{"formula": "hydroxylated α-Al2O3(1-102), with 4.1 terminal OH and 4.1 bridging OH per nm²", "case": "surface Al atom (bonded to 5 O, and to N of the adsorbate; 1.6 Å below the adsorbate-free surface's top heavy atom) beside intact adsorbed aniline, coverage 0.82 per nm²", "xc": "r²SCAN on r²SCAN+rVV10 geometries", "ground-state q_Bader(Al) [e]": 2.50, "Bader charge on core-ionised Al, counting the hole's positive charge [e]": 2.91}